{"compound": "densified amorphous SiO2", "system": "one Xe atom, at one cell's lowest site, centred 2.77 Å from the nearest atom of the undisturbed glass, closest contact Xe to O 3.00 Å", "method": "PBE0-D3(BJ) on r²SCAN+rVV10 geometries", "remark": "not checked against measurements; the glass is a bond-switching model", "solution energy (from the free gas, negative if bound) [eV]": 0.77}
{"compound": "low-density amorphous structure of InGaZnO4 at 5.53 grams per cubic centimetre", "system": "Zn atom (bonded to 4 O at 1.97 to 2.05 Å), non-defective cell, melt-quench realization 5", "method": "r²SCAN with semicore states", "remark": "such values missed their lab check; a learned potential made the glass", "quadrupole coupling C_Q of ⁶⁷Zn [MHz]": -19.3}
{"compound": "the gas-phase dissociative ionization e⁻ + Co(allyl)(CO) → Co(allyl) + CO⁺ + 2 e⁻", "method": "ωB97M-V//ωB97X-D3(BJ)", "remark": "not checked against measurements", "thermochemical threshold energy at 0 K [eV]": 15.90}
{"compound": "oxidation of the Ge–Ge bond in the germanium cluster model Ge(GeH3)(OH)2–GeH3 by peracetic acid in aqueous solution", "system": "with 3 extra water molecules treated explicitly, 1 mol L⁻¹ etchant, oxidation via a multistep mechanism", "method": "r²SCAN-D4/SMD//B3LYP-D4", "remark": "this method missed its lab check; the change with temperature is unreliable; ωB97M-V's barriers for Ge and SiGe are far above those from measured etch rates", "log10 of the Eyring rate per bond in s⁻¹ (80 °C, 1 mol/L of etchant)": 1.9}
{"compound": "(001)-(2×1) surface of Si, clean away from the reaction site", "system": "reaction SiH2Cl* → SiH2* + Cl* (decomposition of an adsorbed fragment; the group's Cl moves to a surface Si atom that is three or more bonds from its site, and its Si atom bonds to a surface Si atom that is two bonds from its site) at the two atoms of one dimer (Si-SiH2Cl and Ge-Cl), 2.36 nm² supercell", "method": "transition-state theory on r²SCAN+rVV10", "remark": "this method missed its lab check on barriers; a lower path may exist; a state with two lone dangling bonds may have a lower, spin-polarized form", "log10 of the rate constant of crossing the barrier in s⁻¹ (400 °C)": 7.2, "log10 of the rate constant of crossing the barrier in s⁻¹ (600 °C)": 8.3, "log10 of the rate constant of crossing the barrier in s⁻¹ (800 °C)": 8.9, "log10 of the rate constant of crossing the barrier in s⁻¹ (1000 °C)": 9.4}
{"compound": "fluorine substituting for oxygen in amorphous gallium zinc oxide with Ga:Zn = 1:1", "system": "first shell of the O site before the defect is introduced: Ga at 1.91 Å, Zn at 1.98, 2.00 and 2.02 Å", "method": "HISS", "remark": "a learned potential made the glass; not checked against measurements; one site in one model", "transition level below conduction band (+1/-1) [eV]": -0.49}
{"compound": "gas-phase reaction MoClI⁻ → MoCl⁻ + I", "method": "ωB97M-V//ωB97X-D3(BJ)", "remark": "not checked against measurements; a ground state's spin is unsure", "dissociation energy at 0 K [eV]": 4.08}
{"compound": "free-standing (011) slab of polar orthorhombic (Pca21) Hf0.5Zr0.5O2 with 8 cation layers", "system": "polar axis c, Hf and Zr in alternate planes, at -1.5% biaxial strain, bare, faces named by its polarization as cut", "method": "r²SCAN+rVV10", "remark": "not checked against measurements; the film left that phase as it relaxed, and what it became depends on the search; the k-mesh can miss a band edge", "ionisation energy (polarization's positive face) [eV]": 6.06, "ionisation energy (polarization's negative face) [eV]": 6.06, "electron affinity (polarization's positive face) [eV]": 2.01, "electron affinity (polarization's negative face) [eV]": 2.01, "calculated band gap (counting any surface states) [eV]": 4.0}
{"compound": "a-HfO2 slab with 6.7 surface OH per nm²", "system": "reaction O-H* + HfCp(OMe)3 → O-Hf(C5H5)(OMe)2* + MeOH (HfCp(OMe)3 = (cyclopentadienyl)trimethoxohafnium) at a full inhibitor layer of bis(dimethylamino)dimethylsilane (bound by SiMe2(NMe2)2 + H* → SiC4H12N* + C2H7N; 1.7 per nm²), 1.19 nm² surface unit cell, gas-phase pressure of 10 Pa", "method": "transition-state theory on HSE06-D3(BJ)//r²SCAN+rVV10", "remark": "not checked against measurements; from a constrained structure, not a true saddle; includes a rearrangement of the surface; one patch of a glass that a learned potential made; the top may be a constrained point on the way into the layer; with estimated vibrations", "log10 of the net rate per site in s⁻¹, ignoring competing reactions (150 °C)": -6.6, "log10 of the net rate per site in s⁻¹, ignoring competing reactions (250 °C)": -6.8, "log10 of the net rate per site in s⁻¹, ignoring competing reactions (350 °C)": -6.9}
{"compound": "cubic BAs", "system": "F_As defect, BTE-RTA, T = 300 K, n_def = 1×10²⁰ cm⁻³, defect charge +1, spin moment 1 μB, off-site F, scattering by free carriers excluded", "method": "PBEsol (partly with r²SCAN force constants) + T-matrix and Boltzmann transport", "remark": "the same calculation in r2SCAN missed its lab check on dopants that give free carriers; leaves out scattering by the defect's spin or reorientation; from a small supercell, whose images affect the defect strongly", "phonon frequency (below which 50% of the heat is carried) [THz]": 1.6, "phonon mean free path (below which 50% of the heat is carried) [nm]": 840}
{"compound": "a regular Ga-O bond near the interface of amorphous Al2O3 on amorphous In3GaZn2O8", "system": "0.4 Å into the amorphous Al2O3 from interface 1, total charge 0, reaction: Ga-O + H2 → Ga-H + H-O", "method": "r2SCAN meta-GGA", "remark": "one path at one site in one model; only H's modes are counted; not checked against measurements", "zero-point correction to the forward barrier (with hydrogen) [eV]": -0.033, "zero-point correction to the forward barrier (with deuterium) [eV]": -0.023, "zero-point correction to the reverse barrier (with hydrogen) [eV]": -0.126, "zero-point correction to the reverse barrier (with deuterium) [eV]": -0.089, "zero-point correction to the reaction energy (with hydrogen) [eV]": 0.093, "zero-point correction to the reaction energy (with deuterium) [eV]": 0.066}
{"compound": "clean p(2×2)-reconstructed Ge(100) surface with asymmetric (buckled) dimers after uptake of 9.4 H atoms/nm²", "system": "reaction 1/2 H2(g) → H(surface), 1.28 nm² supercell", "method": "HSE06//r²SCAN+rVV10", "remark": "r2SCAN+rVV10 missed its lab check on metals; a rebuilt layer, which a real surface needn't reach", "mean reaction energy (from zero up to this coverage) [eV]": -0.42, "mean reaction energy (from 7.8 per nm² up to this coverage) [eV]": 0.02}
{"compound": "H_i near the interface of nitrided SiO2 with polar-face 4H-SiC", "system": "Si-face 4H-SiC(0001) with nitrided SiO2, in the amorphous SiO2 1.1 Å from interface 1, coordinated to 1 C at charge +2 and 1 Si at charge -1", "method": "HSE06 hybrid DFT", "remark": "one site in one model; this method missed its lab check", "transition level above valence band of 4H-SiC (+1/0) [eV]": 1.81, "transition level below conduction band of 4H-SiC (+1/0) [eV]": 1.32, "transition level above valence band of amorphous SiO2 (+1/0) [eV]": 4.36, "transition level below conduction band of amorphous SiO2 (+1/0) [eV]": 3.11, "transition level above valence band of 4H-SiC (0/-1) [eV]": 2.16, "transition level below conduction band of 4H-SiC (0/-1) [eV]": 0.98}
{"compound": "Ru(0001)/β-Si3N4(0001) CSL heterointerface containing Ni", "system": "Ru-site substitutional solute 1.2 Å off the interface plane, 1 solute per 1.58 nm², 25:3 surface-cell ratio, 30° in-plane rotation, Si3N4 under 2.6% and 2.6% strain", "method": "r2SCAN meta-GGA", "remark": "not checked against measurements; an idealized interface, with no sites tried inside the Si3N4", "segregation energy from a substitutional site in bulk Ru (negative if bound) [eV]": -0.92}
{"compound": "O atom elimination from ReO3F upon gas-phase electron capture to leave the ReO2F⁻ anion", "method": "CCSD(T)//ωB97X-D3(BJ)", "remark": "not checked against measurements; a large triples correction", "thermochemical threshold energy at 0 K [eV]": 3.74}
{"compound": "the reaction CCHCHCC(C)O* → CHCHCC(C)O* + C* on Ir(211)", "method": "harmonic transition-state theory on rev-vdW-DF2", "remark": "this method missed its lab check on barriers", "log10 of the forward rate constant in s⁻¹ (200 °C)": 0.9, "log10 of the forward rate constant in s⁻¹ (300 °C)": 3.1, "log10 of the forward rate constant in s⁻¹ (400 °C)": 4.6, "log10 of the backward rate constant in s⁻¹ (300 °C, per site at unit coverages)": 2.6}
{"compound": "vapor-phase Rh(SiH3)(CO)4 splitting into neutral Rh(CO)4 and SiH3 fragments", "method": "PBE0-D3(BJ)//ωB97X-D3(BJ)", "remark": "not checked against measurements", "bond dissociation energy at 0 K [eV]": 2.59}
{"compound": "an isolated pair of neutral Fe and Nb atoms", "system": "lowest electronic state found, head-on collision, by centre-of-mass energy", "method": "scalar-relativistic PBE0", "remark": "not checked against measurements", "distance of closest approach (at 1 eV) [Å]": 1.587, "distance of closest approach (at 3 eV) [Å]": 1.504, "distance of closest approach (at 10 eV) [Å]": 1.367, "distance of closest approach (at 30 eV) [Å]": 1.202, "distance of closest approach (at 100 eV) [Å]": 0.988, "distance of closest approach (at 300 eV) [Å]": 0.793}
{"compound": "an O vacancy holding one H in amorphous Ga-Zn oxide (Ga:Zn = 1:2)", "system": "charge +1, with H bonded to Ga at 1.68 Å, Zn at 1.71 Å, and 2.45 Å from the nearest O", "method": "r2SCAN meta-GGA", "remark": "a learned potential made the glass; this method's wavenumbers just missed their lab check", "highest harmonic wavenumber of H [cm-1]": 1689, "Bader charge of H [e]": -0.46}
{"compound": "fluorinated wurtzite ZnO(10-10), with 11.9 F per nm²", "system": "ligand transfer F* + SiCl4 → Cl* + SiFCl3, which hands Cl to a top Zn atom (originally bonded to 4 F and 1 O), 1.34 nm² cell", "method": "transition-state theory on ωB97M-V//r²SCAN+rVV10", "remark": "r2SCAN+rVV10 missed its lab check on barriers; the surface is metastable, as it has a lower form", "log10 of the rate of crossing the barrier in s⁻¹ (from the gas at 1 Torr, per free site, 150 °C)": -0.6, "log10 of the rate of crossing the barrier in s⁻¹ (from the gas at 1 Torr, per free site, 250 °C)": -0.3, "log10 of the rate of crossing the barrier in s⁻¹ (from the gas at 1 Torr, per free site, 350 °C)": 0.0, "log10 of the rate constant of crossing the barrier in s⁻¹ (from the adsorbed state, 150 °C)": 4.6, "log10 of the rate constant of crossing the barrier in s⁻¹ (from the adsorbed state, 250 °C)": 6.0, "log10 of the rate constant of crossing the barrier in s⁻¹ (from the adsorbed state, 350 °C)": 6.9}
{"compound": "a free-standing (-111) film of 6 cation layers cut from monoclinic (P21/c) Hf0.5Zr0.5O2", "system": "Hf and Zr in alternate planes, bare, doped with 1 La for Hf and 1 interstitial H per 44 Å² cell, dopants in the second cation layer", "method": "r²SCAN+rVV10", "remark": "not checked against measurements; the k-mesh can miss a band edge", "ionisation energy (face near the dopants) [eV]": 7.08, "ionisation energy (far face) [eV]": 6.51, "electron affinity (face near the dopants) [eV]": 3.45, "electron affinity (far face) [eV]": 2.88, "calculated band gap (counting any surface states) [eV]": 3.6}
{"compound": "the gas-phase dissociative electron attachment e⁻ + NbCl2 → NbCl⁻ + Cl", "method": "r²SCAN-D4//ωB97X-D3(BJ)", "remark": "not checked against measurements; a ground state's spin is unsure", "thermochemical threshold energy at 0 K [eV]": 3.83}
{"compound": "gas-phase dissociative electron attachment e⁻ + InMeI2 → InI2 + CH3⁻", "method": "PBE0-D3(BJ)//ωB97X-D3(BJ)", "remark": "not checked against measurements", "thermochemical threshold energy at 0 K [eV]": 2.48}
{"compound": "Si(110), with one H on each top Si atom", "system": "reaction B2H6 → B2H5* + H* (opening one of the surface's Si-Si bonds), 1.25 nm² cell", "method": "r²SCAN+rVV10", "B-Si distance at the transition state (a bond that the reaction forms) [Å]": 2.31, "H-Si distance at the transition state (a bond that the reaction forms) [Å]": 2.53, "B-H distance at the transition state (a bond that the reaction breaks) [Å]": 1.32, "Si-Si distance at the transition state (a bond that the reaction breaks) [Å]": 3.49, "lower bound on the transition state's imaginary frequency [cm-1]": 354}
{"compound": "the gas-phase reaction Al(OtBu)3 + H2S → Al(OtBu)2(SH) + tBuOH", "method": "transition-state theory on CCSD(T)//PBE0-D3(BJ)", "remark": "not checked against measurements; the saddle lies below the separated products; the reactants first form a complex; the barrier from the reactants' complex may be much higher", "log10 of the rate per molecule in s⁻¹ under 100 Pa of the co-reactant (200 °C)": 4.2, "log10 of the rate per molecule in s⁻¹ under 100 Pa of the co-reactant (300 °C)": 3.9, "log10 of the rate per molecule in s⁻¹ under 100 Pa of the co-reactant (400 °C)": 3.7}
{"compound": "β-Si3N4", "space_group": "P63/m", "system": "interstitial H, charge -1, no free-carrier scattering, 1e20 defects/cm³, averaged over directions", "method": "HSE06 (partly with r²SCAN force constants) + T-matrix and Boltzmann transport", "remark": "the same calculation in r2SCAN missed its lab check on dopants that give free carriers; the defect's scattering is probably a little low; this method makes the pure crystal's conductivity far too high", "lattice thermal conductivity at 200 K [W/(m K)]": 220, "lattice thermal conductivity at 400 K [W/(m K)]": 103, "lattice thermal conductivity at 600 K [W/(m K)]": 67.3}
{"compound": "α-Al2O3", "space_group": "No. 167", "system": "Ge_Al defect, in the q = -1 charge state", "method": "HSE06 hybrid DFT", "on-site force constant of Ge (softest direction) [eV/Å²]": 9.9, "on-site force constant of Ge (intermediate direction) [eV/Å²]": 14.9, "on-site force constant of Ge (stiffest direction) [eV/Å²]": 15.0}
{"compound": "second intermediate in the cleavage of the Ga–N bond of the GaN cluster model Ga(OH)2(H2O)-NHGa(OH)2(H2O) by HF2⁻ in aqueous solution", "system": "3 further explicit waters, etchant at 1 mol/L, a path on which the metal first binds the new group; at this point: with the bond whole and a new group other than water on the metal", "method": "ωB97M-V/SMD//B3LYP-D4", "Ga-N Wiberg bond order (bond to the leaving group)": 0.53, "intrinsic atomic orbital charge on the central Ga [e]": 1.37, "intrinsic atomic orbital charge on the leaving N [e]": -0.95}
{"compound": "SiF4 adsorbed at the hydroxylated (001) surface of anatase TiO2, with a terminal OH density of 4.7 nm⁻²", "system": "intact molecule, surface coverage 0.78 nm^-2", "method": "r²SCAN+rVV10", "remark": "distant slab atoms move, so it may depend on the cell's size; the real surface's reconstruction is left out", "shortest bond from adsorbate F to surface Ti [Å]": 2.11, "shortest bond from adsorbate Si to surface O [Å]": 1.66, "largest change in Si-F bond length on adsorption [Å]": 0.184}
{"compound": "transition state of the gas-phase reaction MoOCl4 + SiH(OSiH3)3 → MoO(Si(OSiH3)3)Cl3 + HCl", "system": "singlet path; second reactant: a molecular model of a hydride; surface modeled: silica", "method": "ωB97X-V", "H-Cl distance (forming bond) [Å]": 1.64, "H-Cl Mayer bond order (forming bond)": 0.36}
{"compound": "Al3Ti", "space_group": "No. 139", "system": "Sn diffusion by exchange with a vacancy, Al sublattice, paired with V_Al, rich limits at the elemental references or the onset of spontaneous vacancy formation, other compounds not considered", "method": "optB86b-vdW on r²SCAN geometries", "remark": "the same calculation in r2SCAN missed its lab check; an upper bound; diffusion in real samples may be far faster", "activation energy of diffusion with equilibrium vacancies (Ti-rich) [eV]": 2.43, "activation energy of diffusion with equilibrium vacancies (Al-rich) [eV]": 2.96}
{"compound": "short-circuited NiAl(001)/AlN(0001)/NiAl(001) capacitor with a wurtzite film and Ni-terminated electrodes", "system": "8-cation-plane slab, NiAl in the CsCl structure epitaxially strained to the slab, atomically abrupt contacts, no domain walls", "method": "RPBE on r²SCAN+rVV10 geometries", "remark": "the same calculation in r2SCAN+rVV10 missed its lab check; the electrode is strained by up to 6.0%; includes any change in the interface's bonding", "change in the electron barrier on polarization switching (pointing away from the electrode minus toward it) [eV]": 0.56}